r2SCAN molecular dynamics predicts that one impact of a neutral 75 eV Ar atom on fluorinated monoclinic HfO$_2$($\bar{1}$11) surface with 18.3 F atoms per nm² (incident along the normal, aimed at a point 0.1 Å from the middle of the widest gap between the top atoms, on a line that passes 1.73 Å from F 1.0 Å above the top and 1.85 Å from F 0.3 Å above the top, slab at 0 K, depths below the host's highest atom, negative above it) (remark: one trajectory, not a mean) has a kinetic energy of the target slab 25.5 fs into the simulation of 31.44 eV, a kinetic energy of the target slab 36.9 fs into the simulation of 39.48 eV, a kinetic energy of the target slab 44.3 fs into the simulation of 35.74 eV, a kinetic energy of the target slab 51.9 fs into the simulation of 32.35 eV, a kinetic energy of the target slab 65.8 fs into the simulation of 27.39 eV and a kinetic energy of the target slab 107.9 fs into the simulation of 21.42 eV.
r2SCAN molecular dynamics gives one impact of a neutral 25 eV H atom on p(2×2) asymmetric-dimer model of clean Si(100) (incident along the normal, on a line that passes 1.79 Å from Si at the top and 0.84 Å from Si 1.4 Å below the top, slab at 0 K, depths below the host's highest atom, negative above it) (remark: the pseudopotentials make the closest collision's repulsion too low; one trajectory, not a mean) a kinetic energy of the target slab 5.6 fs into the simulation of 0.17 eV, a kinetic energy of the target slab 6.6 fs into the simulation of 0.36 eV, a kinetic energy of the target slab 19.1 fs into the simulation of 1.15 eV, a kinetic energy of the target slab 32.2 fs into the simulation of 1.69 eV, a kinetic energy of the target slab 35.6 fs into the simulation of 2.88 eV and a kinetic energy of the target slab 45.7 fs into the simulation of 6.06 eV.
r2SCAN molecular dynamics gives one impact of a neutral 25 eV Kr atom on uncovered W(110) substrate (incident along the normal, aimed at a point 0.1 Å from the highest W atom, on a line that passes 0.10 Å from W at the top and 1.48 Å from W 2.1 Å below the top, slab at 0 K, depths below the host's highest atom, negative above it) (remark: one trajectory, not a mean) a kinetic energy of the target slab 1.3 fs into the simulation of 0.00 eV, a kinetic energy of the target slab 9.8 fs into the simulation of 0.00 eV, a kinetic energy of the target slab 18.4 fs into the simulation of 0.00 eV, a kinetic energy of the target slab 27 fs into the simulation of 0.00 eV, a kinetic energy of the target slab 36.2 fs into the simulation of 0.35 eV and a kinetic energy of the target slab 42.6 fs into the simulation of 5.15 eV.
r2SCAN molecular dynamics predicts that one impact of a neutral 25 eV Xe atom on amorphous SiO$_2$ with fluorine, reconstructed (incident along the normal, aimed at a point 0.1 Å from the highest Si atom, on a line that passes 0.89 Å from F 0.8 Å above the top and 0.10 Å from Si 0.4 Å below the top, slab at 0 K, depths below the host's highest atom, negative above it) (remark: the total energy wasn't well conserved; one trajectory, not a mean; a learned potential made the glass) has a kinetic energy of the target slab 554.2 fs into the simulation of 4.25 eV.